crystal & space group & system & theory & remark & formation energy [eV per atom] \\
\hline
SnTa$_2$ZrSe$_8$ & P2/m, monoclinic & - & BEEF-vdW & doubtful: it includes the strain energy of another functional's geometry & -0.77 \\
TaNiB2 & Pnma & - & PBE & - & -0.64 \\
LaZn2GeSb & P4/nmm & - & PBEsol & - & -0.40 \\
PtZrSr$_2$O$_6$ & I4/m, tetragonal & - & SevenNet-l3i5+D3(BJ) (machine-learned potential) & - & -2.47 \\
AuIrS$_4$ & P2/m, monoclinic & - & RPA@r2SCAN & - & -0.35 \\
Al$_2$Au$_5$ & C2/c, monoclinic & - & r2SCAN & - & -0.26 \\
VBaO$_2$H & P4/mmm, tetragonal & - & PBEsol & - & -2.04 \\
HfZrSr$_2$O$_6$ & Fm$\bar{3}$m, cubic & - & MACE-MPA-0 (machine-learned potential) & - & -3.44 \\
TaW$_3$S$_2$Se$_4$Te$_2$ & P3m1, trigonal & P3m1 order with 8% unlike pairs & HSE06+D3(BJ) & doubtful: it includes the strain energy of another functional's geometry & -0.61 \\
BiCd$_2$PO$_6$ & Cmc2$_1$, orthorhombic & - & MACE-MPA-0 (machine-learned potential) & - & -1.78 \\
Ru$_2$V$_2$Ti$_2$ZrHf & P$\bar{4}$m2, tetragonal & - & SevenNet-l3i5 (machine-learned potential) & not the ground state & -0.32 \\
TaNbGe & I4/mmm, tetragonal & - & SevenNet-0 (machine-learned potential) & - & -0.31 \\